* In6 Zr1 in Fm-3m: r2SCAN heat of formation -0.2 eV per atom
* Mo2 Nb1 Si6 in C222: LDA (remark: doubtful: it includes the strain energy of another functional's geometry) heat of formation -0.6 eV per atom
* As1 Cs1 H1 K1 in P3m1: LDA (remark: doubtful: it relaxed to a cell whose proportions differ from the given one's by over 8%) heat of formation -0.5 eV per atom
* S4 Se2 Sn2 Zr1 in Cm: rev-vdW-DF2 heat of formation -0.8 eV per atom
* N1 Sn1 Y2 in R-3m: LDA heat of formation -1.4 eV per atom
* ordered Ga0.5Al1.5NSb in P-4m2: HSE06 (remark: doubtful: it includes the strain energy of another functional's geometry) heat of formation -0.5 eV per atom
* Ni1 Zr3 in P4/mmm: MACE-MPA-0 (machine-learned potential) heat of formation -0.2 eV per atom
* Rb5KO2Te in P4/mmm: LAK (remark: doubtful: it includes the strain energy of another functional's geometry) heat of formation -1.1 eV per atom
* ordered Mg0.25Hg0.75S0.5Te0.5 in R3m: PET-MAD-S 1.6 (machine-learned potential) heat of formation -0.4 eV per atom
* Br6 La1 Rb3 in R-3: SevenNet-0 (machine-learned potential) heat of formation -2.0 eV per atom
* Co1 Ga1 Mn2 in F-43m: WC (remark: doubtful: it includes the strain energy of another functional's geometry) heat of formation 0.0 eV per atom
* Ba1 Ge2 Si1 Zn4 in P4/mmm: PBEsol heat of formation -0.2 eV per atom
* I6 V1 Zr1 in P-31m: PET-OMat-S+D3(BJ) (machine-learned potential) (remark: not the ground state) heat of formation -1.1 eV per atom
* Y2IrSi in Amm2: mBEEF heat of formation -0.9 eV per atom
* Bi2 F1 O4 Tl1 in C2/m: SevenNet-0 (machine-learned potential) heat of formation -1.3 eV per atom
* Sc3 Zr1 in Cmmm: PBEsol heat of formation 0.0 eV per atom